Computed values

diffusion Monte Carlo on cohesion (with LDA's fixed nodes, against r2SCAN+rVV10) predicts that Sc2Te3 (R-3c) has a diffusion Monte Carlo correction to the cohesive energy of -0.28 eV/atom.
diffusion Monte Carlo on cohesion (with LDA's fixed nodes, against r2SCAN) predicts that tetragonal Be4CaCN2 (#123) has a diffusion Monte Carlo correction to the cohesive energy of -0.24 eV/atom.
diffusion Monte Carlo on cohesion (with LDA's fixed nodes, against r2SCAN) gives rhombohedral Be2Mg2ON2 (#166) a diffusion Monte Carlo correction to the cohesive energy of -0.17 eV/atom.
diffusion Monte Carlo on cohesion (with LDA's fixed nodes, against r2SCAN) gives SiO2 (Ibam) a diffusion Monte Carlo correction to the cohesive energy of 0.03 eV/atom.
diffusion Monte Carlo on cohesion (with LDA's fixed nodes, against r2SCAN) gives tetragonal barium acetylide (#139) a diffusion Monte Carlo correction to the cohesive energy of -0.01 eV/atom.
diffusion Monte Carlo on cohesion (with LDA's fixed nodes, against r2SCAN+rVV10) predicts that wurtzite-derived Mg2SbN3 (Cmc21) has a diffusion Monte Carlo correction to the cohesive energy of -0.09 eV/atom.
diffusion Monte Carlo on cohesion (with LDA's fixed nodes, against r2SCAN) predicts that Ca2MgBe6Al3P9 (P63) has a diffusion Monte Carlo correction to the cohesive energy of -0.23 eV/atom.
diffusion Monte Carlo on cohesion (with LDA's fixed nodes, against r2SCAN) gives trigonal Be2MgP2 (#164) a diffusion Monte Carlo correction to the cohesive energy of -0.26 eV/atom.
diffusion Monte Carlo on cohesion (with LDA's fixed nodes, against r2SCAN) predicts that monoclinic AlSbF8 (#15) has a diffusion Monte Carlo correction to the cohesive energy of 0.02 eV/atom.
diffusion Monte Carlo on cohesion (with LDA's fixed nodes, against r2SCAN+rVV10) predicts that orthorhombic ZrNBr (zirconium nitride bromide) (#59) has a diffusion Monte Carlo correction to the cohesive energy of 0.03 eV/atom.
diffusion Monte Carlo on cohesion (with LDA's fixed nodes, against r2SCAN) predicts that orthorhombic MgB4 (magnesium tetraboride) (#62) has a diffusion Monte Carlo correction to the cohesive energy of -0.18 eV/atom.
diffusion Monte Carlo on cohesion (with LDA's fixed nodes, against r2SCAN+rVV10) gives Zr(HPO4)F2 (P2) a diffusion Monte Carlo correction to the cohesive energy of -0.04 eV/atom.
diffusion Monte Carlo on cohesion (with LDA's fixed nodes, against r2SCAN) predicts that chalcopyrite BeSiAs2 has a diffusion Monte Carlo correction to the cohesive energy of -0.10 eV/atom.
diffusion Monte Carlo on cohesion (with LDA's fixed nodes, against r2SCAN) predicts that tetragonal ZrKRb2SeClF4 (#107) has a diffusion Monte Carlo correction to the cohesive energy of 0.00 eV/atom.
diffusion Monte Carlo on cohesion (with LDA's fixed nodes, against r2SCAN+rVV10) gives monoclinic BP3O6N2 (#5) a diffusion Monte Carlo correction to the cohesive energy of -0.13 eV/atom.
diffusion Monte Carlo on cohesion (with LDA's fixed nodes, against r2SCAN+rVV10) gives Sr8ON4 (F-43m) a diffusion Monte Carlo correction to the cohesive energy of -0.30 eV/atom.